- HfZr3Se6Te2 (space group P3m1), Bi substituting for Se (site 2 of 6), 1 in 18: PET-MAD-S 1.6 (machine-learned potential) (remark: doubtful: it includes the strain energy of another functional's geometry) ΔE_sub 2.97 eV
- CaMgLa2(110) surface (space group P4/mmm, no. 123), 11.3 Å film: WC (remark: doubtful: it includes the strain energy of another functional's geometry) specific surface energy 0.88 J/m^2
- ordered ZnSe0.2Te0.8(010) surface (space group Cm, no. 8), 8.5 Å film: Stillinger-Weber (force field) specific surface energy 0.75 J/m^2
- AuZn4Ga (space group P4/mmm): r2SCAN+SOC cell volume per atom 15.4 Å³ per atom
- CaY2ZrP4 (space group P2/m, no. 10), neutral point defect V_Y (site 1 of 2), 32-atom cell: hybrid DFT (HSE06) density of states N(E) averaged over approximately E_F ± 0.4 eV 0.259 states/eV per atom
- ZrBrCl, sheet: SCAN+rVV10 (remark: doubtful) VBM depth below vacuum 4.18 eV
- YRh4Ga2Al (space group R-3m), (10-10) surface, 3.7 Å film: hybrid DFT (HSE06) work function φ 3.97 eV
- Ba2GeAs2 (space group P2_1/c, no. 14), point defect Sb_Ge, 1 in 8: N12 (remark: doubtful: it includes the strain energy of another functional's geometry) ΔE_sub 0.52 eV
- beta-Cr2N (space group P-31m), (10-10) surface, 8.2 Å film: HSE12s work function φ 4.50 eV; vs experiment: Cr2N (P-31m): work function = 3.45 eV (film, 298 K, ion-plasma coating on steel, glow-discharge cleaned, contact potential difference)
- Ba2AuP (space group R3m): DFT (r2SCAN) E_f -1.03 eV per atom
- Ba2LaRuO6 (space group R-3), Nb substituting for Ba, 1 in 8: hybrid DFT (HSE06) (remark: not the ground state) calculated ε(lowest unoccupied) − ε(highest occupied) 1.027 eV, M_tot per cell 9 μB, largest local magnetic moment (spin contribution) 2.081 μB
- W5As4, (110) film, about 14 Å thick, with Sb for the outermost As: rev-vdW-DF2 work function φ 4.40 eV